DFT results

BaPb2 [P-3m1, no. 164]; r2SCAN+rVV10; plasmonic figure of merit −ε′/ε″ at 1064 nm 0.00; power reflection coefficient at 1064 nm 46 %; visible light transmittance of a film 10 nm thick 20 %; polarised reflectance contrast ΔR at 1064 nm 6 points